DFT results

r2SCAN predicts that GaCrSnO6 (P42nm) has a calculated E_gap of 0.25 eV.
HSE06 predicts that a random solid solution of (NbxBi1−x)2O5 (x = 0.625) (C2/c) has a calculated E_gap of 2.35 eV.